TlGaSSe in P63mc, hexagonal | r²SCAN+D3(BJ)-ATM | ΔHf: -0.45 eV/atom
Hf2Zr2CN3 in Pmmm, orthorhombic | OFR2 | ΔHf: -1.79 eV/atom
ScZn3 in Pm-3m, cubic | GGA-PBEsol | ΔHf: -0.26 eV/atom
Sn3PbGe2Si2 in C2 | LAK (remark: doubtful: it includes the strain energy of another functional's geometry) | ΔHf: 0.18 eV/atom
CaSn2Se3 in P-3m1 | RPA@r²SCAN | ΔHf: -1.00 eV/atom
V2AgPd5 in I4/mmm, tetragonal | vdW-DF2 (remark: not the ground state) | ΔHf: -0.09 eV/atom
Ga6P3SbAs2 in Cm | MS-PBEl | ΔHf: -0.30 eV/atom
Ba2CaZnO4 in Cmmm, orthorhombic | r2SCAN meta-GGA | ΔHf: -2.27 eV/atom